DFT results

When NbCu2 (I4/mmm, No. 139) (on the lattice of MoCu2) is calculated with SG4, the Debye characteristic temperature from elastic data is 393.1 K.
We ran r2SCAN meta-GGA on NbTa2Ge2Si4 (Fmm2, No. 42) and found that its Debye characteristic temperature from elastic data is 537.0 K.
We ran MACE-MPA-0 (machine-learned potential) on BaGe2 (I4/mmm, No. 139) and found that its Debye characteristic temperature from elastic data is 170.4 K.
We ran DFT (PBEsol) on Rb4CdZnSn2 (C2/m) and found that its Debye characteristic temperature from elastic data is 127.1 K.
We ran HSE06 hybrid DFT on CaLaSe2 (P4/mmm, No. 123) and found that its Debye characteristic temperature from elastic data is 292.9 K.
When Ta3Rh (Cmcm, No. 63) is calculated with r2SCAN meta-GGA, the Debye characteristic temperature from elastic data is 298.4 K.
When Ta5WMo6 (Immm, No. 71) is calculated with DFT (PBEsol), the Debye characteristic temperature from elastic data is 358.9 K.
When CsRb3P2F10 (Pmm2) is calculated with HSE06 hybrid DFT, the Debye characteristic temperature from elastic data is 175.6 K.
We ran DFT (PBEsol) on ScIrRu2 (P4/mmm) and found that its Debye characteristic temperature from elastic data is 377.5 K.
When WCrNi6 (Pmm2, No. 25) is calculated with PET-OMat-S (machine-learned potential), the Debye characteristic temperature from elastic data is 442.0 K.
We ran PET-OMat-S (machine-learned potential) on Ge3Si3C4 (Imm2) and found that its Debye characteristic temperature from elastic data is 637.6 K.
When SrPd2In (R-3m, No. 166) is calculated with SevenNet-l3i5 (machine-learned potential), the Debye characteristic temperature from elastic data is 195.2 K.
We ran DFT (PBEsol) on SrPb2Te3 (Immm, No. 71) (on the lattice of SrSn2Te3) and found that its Debye characteristic temperature from elastic data is 187.2 K.
We ran r2SCAN meta-GGA on Ti2ZrMoC4 (C2/m, No. 12) and found that its Debye characteristic temperature from elastic data is 821.1 K.
We ran r2SCAN meta-GGA on SrO3 (P-421m) and found that its Debye characteristic temperature from elastic data is 458.8 K.
When EuMg5 (F-43m, No. 216) is calculated with MACE-MPA-0 (machine-learned potential), the Debye characteristic temperature from elastic data is 241.0 K.